First-principles data

We ran DFT-PBEsol on a single adatom of Co on Cu(111) with one quarter of its top-layer sites taken by Sb (remark: not checked against measurements; the added element's arrangement is assumed) and found that its adatom migration barrier for hopping in the most favourable direction is 0.306 eV and its surface exchange barrier is 0.648 eV.

When a single adatom of W on Mo(110) with one quarter of its top-layer sites taken by Ru is calculated with DFT-PBEsol (remark: not checked against measurements; the added element's arrangement is assumed), the adatom migration barrier for hopping in the most favourable direction is 1.214 eV and the surface exchange barrier is 1.699 eV.